DFT results

TaAu4 (C2/m) by TM => DOS within ~0.4 eV of E_F 0.657 states/eV per atom
Rh2PdAl3 (P4/mmm), gold atom occupying a palladium lattice site (Au_{Pd}), substituted fraction x = 1/4 by r2SCAN => DOS within ~0.4 eV of E_F 0.297 states/eV per atom
Co2PdAl3 (P4/mmm), neutral palladium monovacancy (V_{Pd}), 24-atom supercell by SCAN => DOS within ~0.4 eV of E_F 0.370 states/eV per atom
Au2Bi3 (P6_3/mmc), indium atom occupying a gold lattice site (In_{Au}), substituted fraction x = 1/12 by SG4 => DOS within ~0.4 eV of E_F 0.381 states/eV per atom
TaW2SnS8, neutral sulfur monovacancy (V_{S}) (next to 2 Sn and 1 W) in a sheet, 36-atom supercell by LDA => DOS within ~0.4 eV of E_F 0.242 states/eV per atom
Ag2F5 (P-1), Cd substituting for Ag (site 3 of 4), 1 in 8 by PBEsol => DOS within ~0.4 eV of E_F 0.264 states/eV per atom
MoMnGaC (P6_3mc), boron atom occupying a carbon lattice site (B_{C}), substituted fraction x = 1/8 by r²SCAN+rVV10 => DOS within ~0.4 eV of E_F 0.430 states/eV per atom, near-E_F spin polarization -26.24 %, net magnetic moment of the simulation cell (spin only) 17.6 μ_B, largest single-site spin moment (m_max) 2.635 μ_B
Yb3Pd4 (R-3), tantalum atom occupying an ytterbium lattice site (Ta_{Yb}), substituted fraction x = 1/12 by PBEsol => DOS within ~0.4 eV of E_F 6.108 states/eV per atom
CaAu2Al (Pnma) by LDA => DOS within ~0.4 eV of E_F 0.351 states/eV per atom
La2PdAl2 (C2/m) by PBEsol => DOS within ~0.4 eV of E_F 0.766 states/eV per atom
TaRu2RhAl2 (P4mm), neutral aluminum monovacancy (V_{Al}) (next to 5 Al, 4 Rh, 4 Ru and 1 Ta), 48-atom supercell by PBEsol => DOS within ~0.4 eV of E_F 0.623 states/eV per atom
Cs2ZnF5 (P4/mmm), neutral cesium monovacancy (V_{Cs}), 32-atom supercell by HSE06 (remark: doubtful: the average over energy may be far from the value at the Fermi level itself, and can even change the other way) => DOS within ~0.4 eV of E_F 0.432 states/eV per atom
Ba2NiBiO6 (Fm-3m) by OFR2 (remark: doubtful) => DOS within ~0.4 eV of E_F 0.409 states/eV per atom
ZrRuAl (P31m), neutral zirconium antisite on the aluminum site (Zr_{Al}), 27-atom supercell by LDA => DOS within ~0.4 eV of E_F 0.677 states/eV per atom
CaAgZn4 (F-43m), neutral zinc monovacancy (V_{Zn}), 24-atom supercell by r2SCAN (remark: doubtful) => DOS within ~0.4 eV of E_F 0.333 states/eV per atom
A15 Cr3Pt, tin atom occupying a platinum lattice site (Sn_{Pt}), substituted fraction x = 1/8 by HISS (remark: doubtful: the cells may differ in a second way, such as a distortion that only some of them made, so their differences needn't come from the stated change) => DOS within ~0.4 eV of E_F 0.440 states/eV per atom
ScHf5N6 (C2/m), sulfur atom occupying a nitrogen lattice site (S_{N}) (site 1 of 2), substituted fraction x = 1/18 by HSE06 => DOS within ~0.4 eV of E_F 0.253 states/eV per atom
La2BiO2 (I4/mmm) by vdW-DF3-opt1 => DOS within ~0.4 eV of E_F 0.173 states/eV per atom
CoNi2B (P1) by HSE06 => DOS within ~0.4 eV of E_F 0.256 states/eV per atom, near-E_F spin polarization -9.32 %, largest single-site spin moment (m_max) 2.140 μ_B
SrPdSb (P6_3/mmc), (11-20) facet, 11.2-Å-thick slab by LDA => DOS within ~0.4 eV of E_F 0.816 states/eV per atom
La2Ni4AuSb3 (P-4m2), neutral antimony self-interstitial (Sb_{i}), 30-atom supercell by PBEsol => DOS within ~0.4 eV of E_F 0.533 states/eV per atom
MnPt7 (I4/mmm), neutral manganese monovacancy (V_{Mn}), 32-atom supercell by HSE06 => DOS within ~0.4 eV of E_F 0.664 states/eV per atom, near-E_F spin polarization -18.98 %, largest single-site spin moment (m_max) 4.502 μ_B
Ru4Co3Ir5 (C2) by PBEsol => DOS within ~0.4 eV of E_F 1.095 states/eV per atom, near-E_F spin polarization -3.30 %, largest single-site spin moment (m_max) 0.486 μ_B, mixing energy relative to RuCo2 and RuIr2 in the Immm structure -2.263 meV/atom
Ru3Rh5 (Pmm2) by PBEsol => DOS within ~0.4 eV of E_F 1.196 states/eV per atom
PdNi3Se6 (R3), neutral nickel monovacancy (V_{Ni}) (site 2 of 3), 30-atom supercell by r²SCAN+rVV10 => DOS within ~0.4 eV of E_F 0.561 states/eV per atom
NbW3Al2N6 (P1), neutral carbon at an interstitial site (C_{i}), 36-atom supercell by HSE06 => DOS within ~0.4 eV of E_F 0.149 states/eV per atom
Mg3Y3Cu2Zn (P31m) by PBEsol => DOS within ~0.4 eV of E_F 0.790 states/eV per atom
Sr2Zn4AlSn3 (P-4m2), lanthanum atom occupying a strontium lattice site (La_{Sr}), substituted fraction x = 1/8 by PBEsol (remark: doubtful) => DOS within ~0.4 eV of E_F 0.240 states/eV per atom
Ga5AlN3P3 (Cm), neutral Ga vacancy (next to 1 N), 36-atom cell by PBEsol => DOS within ~0.4 eV of E_F 0.162 states/eV per atom
FeCoAl2 (P4/mmm) by r2SCAN (remark: doubtful) => DOS within ~0.4 eV of E_F 0.499 states/eV per atom, near-E_F spin polarization -50.54 %, largest single-site spin moment (m_max) 1.758 μ_B
Pd3In2S2 (R-3m), neutral indium monovacancy (V_{In}) (6-fold site), 28-atom supercell by MS-B86bl => DOS within ~0.4 eV of E_F 0.413 states/eV per atom
V7Ge (Pm-3), aluminum atom occupying a germanium lattice site (Al_{Ge}), substituted fraction x = 1/4 by MS0 => DOS within ~0.4 eV of E_F 1.064 states/eV per atom